Computed values

The reaction O-H* + TiBr4 → O-TiBr3* + HBr at a full inhibitor layer of (dimethylamino)trimethylsilane (bound by SiMe3(NMe2) + H* → SiC3H9* + C2H7N; 2.8 per nm²), less one molecule per cell, on amorphous SiO2 with 4.1 OH per nm² (1.45 nm² cell) was studied in r²SCAN+rVV10 (remark: one patch of a glass that a learned potential made; the slab has a lower form), where its reacting H–Br bond distance at the saddle point equals 1.59 angstrom, its reacting Ti–O bond distance at the saddle point equals 1.93 angstrom, its reacting O–H bond distance at the saddle point equals 1.35 angstrom and its reacting Ti–Br bond distance at the saddle point equals 2.94 angstrom.